[r²SCAN] hafnium diboride (HfB₂) in P6/mmm, interstitial Al (Alᵢ) diffusion: magnetic moment of Al in the lowest-energy state = 0 μ_B, relaxation volume Ω_rel of the lowest-energy state = 24.1 Å3, d_min(Al-B) in the lowest-energy configuration = 2.02 Å, d_min(Al-Hf) in the lowest-energy configuration = 2.60 Å